First-principles data

N-phase sodium niobate, Cd substitutional on Na, 1 in 8 | MS-PBEl (remark: doubtful) | total spin moment per cell: 0.332 μB | max. atomic spin moment m$_{s}$: 0.084 μB
Ta$_{2}$MnFe (110) in Fm$\bar{3}$m, 6.4 Å film | r²SCAN | electronic density of states near the Fermi level (within about 0.2 eV): 0.853 states/eV per atom | DOS spin polarization near E$_{F}$: -4.23 % | max. atomic spin moment m$_{s}$: 3.082 μB
Nb$_{3}$V (110) in Fm$\bar{3}$m, 4.5 Å film | optB88-vdW | electronic density of states near the Fermi level (within about 0.2 eV): 1.502 states/eV per atom
IrRh2Co2Ni3 in Fmmm | r²SCAN | crystal density: 11.74 g/cm3 | nearest-neighbor distance averaged over all atoms: 2.559 angstrom | a-axis lattice constant: 7.028 angstrom | lattice constant b: 7.442 angstrom | unit cell dimension c: 7.483 angstrom | average distance from Ni to its 12 nearest neighbors: 2.588 angstrom